At the rev-vdW-DF2 level, the band of the bend of OH bonded to Ga and In (the 2nd highest in wavenumber of 4 such; one mode per cell) at the reacting site before the step O-H* + MoO2Cl2 → O-MoO2Cl* + HCl on amorphous InGaZnO₄ surface carrying 6.9 × 10¹⁴ OH/cm² (1.2 nm² cell) (remark: such values missed their lab check in r2SCAN+rVV10; one small patch, and a learned potential made the glass) shows a harmonic frequency of 918 1/cm. At the HISS level, C on O's site with added H near the interface of amorphous Al2O3 on amorphous InGa3Zn2O8 (1.0 Å into the amorphous InGa3Zn2O8 from interface 1) (remark: one site in one model; the glass itself may hold the carrier; the passivant doesn't stay bonded at the defect; includes a wider rearrangement of the stack; an unsure charge correction; its depth differs with its charge; the same calculation in HSE06 missed its lab check) shows a trap energy ET − EV for the +7/-1 transition, with respect to the a-InGa₃Zn₂O₈ valence band of 3.49 eV. According to LAK on r²SCAN geometries, an In atom (bonded to 6 O at 2.15 to 2.28 Å) in amorphous In-Ga-Zn oxide (In:Ga:Zn = 3:1:1) (defect-free, quenched sample 5) (remark: such values missed their lab check, which had only other elements; a learned potential made the glass) has a ¹¹⁵In quadrupole coupling C_Q (eQV_zz/h) of -121 MHz. At the r²SCAN+rVV10//rev-vdW-DF2 level, the reaction CH2OH* → HCHO* + H* on Rh(100) (remark: the same calculation in rev-vdW-DF2 missed its lab check) shows an energy barrier for the surface reaction from the adsorbed initial state of 0.63 eV. According to HISS, C on Si's site near the interface of nitrided SiO2 on the polar faces of 4H-SiC (1.1 Å into the 4H-SiC from interface 2, the C face, (000-1), of 4H-SiC against nitrided SiO2, at a site bonded to 2 C + 2 N) (remark: one site in one model; its depth differs with its charge; the same calculation in HSE06 missed its lab check) has a defect effective U parameter centered on charge state -3 of -0.05 eV. According to HSE06 at r²SCAN's lattice, beryllium substituting for zirconium (Be(Zr)) in monoclinic O₂Zr (charge -2, C1 symmetry, local vibrational mode: the highest of 2) (remark: its lab check passed, but had no case like this) has a harmonic vibrational frequency of 1015 1/cm. According to transition-state theory with Eckart tunneling on r²SCAN-D4//ωB97X-D3(BJ), the gas-phase abstraction BBr3 + GeH3 → BBr2 + GeH3Br has a log10 k at 100 °C (high-pressure limit, k in cm³ molecule⁻¹ s⁻¹) of -20.9, a log10 k at 200 °C (high-pressure limit, k in cm³ molecule⁻¹ s⁻¹) of -19.4, a log10 k at 300 °C (high-pressure limit, k in cm³ molecule⁻¹ s⁻¹) of -18.4 and a log10 k at 400 °C (high-pressure limit, k in cm³ molecule⁻¹ s⁻¹) of -17.6. According to r2SCAN, the vacancy-oxygen pair (V(N)–O(N)) in β-N₄Si₃ (space group P6₃/m) (on the N site with 3 Si neighbours at a mean 1.73 Å and the N site with 3 Si neighbours at a mean 1.74 Å, net spin 1 μB at charge +1 and 0 μB at charge 0) (remark: one charge is never the lowest (negative U); from an extrapolated curve; such barriers missed their lab check, and real ones can be far lower) has a classical hole-capture energy barrier from the crossing of the configuration-coordinate curves, initial charge 0 of 0.02 eV.